formula	symmetry	functional	density of states N(E) averaged over approximately EF ± 0.2 eV [states/eV per atom]
HfTi3C4	Pmmm	WC	0.287
La2Cu2AlGa5	Amm2	vdW-DF3-opt1	0.365